Simulation summary

When the reaction H(surface) + HBr(g) → Br(surface) + H2(g) on 4H-SiC(0001), with one H on each top Si atom, after replacing 3.1 H per nm² by Br (0.98 nm² cell) is calculated with r2SCAN+rVV10 (remark: this method missed its lab check on metals; on the hexagonally stacked one of this polytype's two terraces), the average reaction energy from zero to this coverage is -0.95 eV and the average reaction energy from 1.0 per nm² to this coverage is -0.95 eV. When the reaction O(surface) + 2 HCl(g) → 2 Cl(surface) + H2O(g) on initially bare tetragonal SrTiO3(001), TiO2-ended, after replacing 0.8 O per nm² by 2 Cl each (1.21 nm² cell) is calculated with RPA@PBEsol//r2SCAN+rVV10 (remark: not checked against measurements), the average reaction energy from zero to this coverage is -1.97 eV. We ran r2SCAN+rVV10 on the reaction HCl(g) → Cl(surface) + 1/2 H2(g) on palladium (100) surface, bare before adsorption, with 9.9 × 10¹⁴ Cl atoms/cm² adsorbed (1.21 nm² supercell) (remark: this method missed its lab check; its electronic state is in doubt; r2SCAN+rVV10's magnetism here may be an artefact) and found that its average reaction energy from zero to this coverage is -0.71 eV. When the reaction N(surface) + 3/2 Br2(g) → 3 Br(surface) + 1/2 N2(g) on initially bare GaN(10-10), after replacing 4.1 N per nm² by 3 Br each (0.99 nm² supercell) is calculated with HSE06//r2SCAN+rVV10 (remark: not checked against measurements; a rebuilt layer, which a real surface needn't reach), the average reaction energy from zero to this coverage is -3.60 eV. We ran rev-vdW-DF2//r2SCAN+rVV10 on the reaction H(g) → H(surface) on rutile SnO2(110) with 1.6 H/nm² adsorbed on the clean surface (1.29 nm² supercell) (remark: not checked against measurements; electrons probably enter the slab's conduction band, so it's sensitive to the cell and method; sensitive to the slab's thickness) and found that its average reaction energy from zero to this coverage is -3.67 eV. We ran HSE06//r2SCAN+rVV10 on the reaction 1/2 S2(g) → S(surface) on initially clean Ge(100)-p(2×2) with buckled dimers after adsorption of 9.4 S atoms per nm² (1.28 nm² supercell) (remark: r2SCAN+rVV10 missed its lab check on metals; a rebuilt layer, which a real surface needn't reach) and found that its average reaction energy from zero to this coverage is -1.52 eV and its average reaction energy from 6.2 per nm² to this coverage is -1.21 eV. We ran RPBE//r2SCAN+rVV10 on the reaction N(g) → N(surface) on tungsten (110) surface, bare before adsorption, with 4.7 × 10¹⁴ N atoms/cm² adsorbed (0.85 nm² supercell) (remark: r2SCAN+rVV10 missed its lab check) and found that its average reaction energy from zero to this coverage is -6.61 eV. When the reaction O(surface) + 2 HF(g) → 2 F(surface) + H2O(g) on restructured fluorinated hexagonal La2O3(0001) bearing F, with 1.7 O per nm² each replaced by 2 F (1.20 nm² supercell) is calculated with rev-vdW-DF2//r2SCAN+rVV10 (remark: not checked against measurements), the average reaction energy from zero to this coverage is -1.87 eV and the average reaction energy from 0.8 per nm² to this coverage is -2.12 eV. When the reaction O(surface) + Br2(g) → 2 Br(surface) + 1/2 O2(g) on TiO2(110) (rutile, initially clean) following 1:2 O-to-Br exchange of 5.2 O/nm² (1.15 nm² supercell) is calculated with r2SCAN+rVV10 (remark: not checked against measurements; a rebuilt layer, which a real surface needn't reach; sensitive to the slab's thickness), the average reaction energy from zero to this coverage is 0.88 eV. We ran HSE06//r2SCAN+rVV10 on the reaction NH2(surface) + HF(g) → F(surface) + NH3(g) on rearranged form of α-cristobalite SiO2(101) with NH2, after replacing 0.6 NH2 per nm² by F (1.63 nm² cell) (remark: not checked against measurements; the surface is metastable, as it has a lower form) and found that its average reaction energy from zero to this coverage is -0.83 eV. We ran r2SCAN+rVV10 on the reaction H2S(g) → S(surface) + H2(g) on niobium (110) surface, bare before adsorption, with 1.1 × 10¹⁴ S atoms/cm² adsorbed (0.92 nm² supercell) (remark: this method missed its lab check) and found that its average reaction energy from zero to this coverage is -3.61 eV. We ran HSE06//r2SCAN+rVV10 on the reaction HBr(g) → Br(surface) + 1/2 H2(g) on silicon (111) surface, initially bare with a (2×2) adatom and rest-atom structure, with 1.3 × 10¹⁴ Br atoms/cm² adsorbed (1.53 nm² supercell) (remark: r2SCAN+rVV10 missed its lab check on metals) and found that its average reaction energy from zero to this coverage is -1.72 eV. When the reaction HCl(g) → HCl(surface, split or whole) on clean (111) surface of Cu2O following HCl adsorption to a coverage of 2.4 molecules/nm² (1.24 nm² supercell) is calculated with (RPA+rSE)@PBEsol//r2SCAN+rVV10 (remark: not checked against measurements; a rebuilt layer, which a real surface needn't reach), the average reaction energy from zero to this coverage is -2.19 eV. We ran RPBE//r2SCAN+rVV10 on the reaction H2S(g) → S(surface) + H2(g) on initially bare Rh(100), after adsorbing 10.5 S per nm² (1.15 nm² cell) (remark: r2SCAN+rVV10 missed its lab check; a rebuilt layer, which a real surface needn't reach; r2SCAN+rVV10's magnetism here may be an artefact) and found that its average reaction energy from zero to this coverage is -1.31 eV. When the reaction H2O(g) → O(surface) + H2(g) on iridium (100) surface, bare before adsorption, with 13.6 × 10¹⁴ O atoms/cm² adsorbed (1.18 nm² supercell) is calculated with RPBE//r2SCAN+rVV10 (remark: r2SCAN+rVV10 missed its lab check), the average reaction energy from zero to this coverage is 1.09 eV.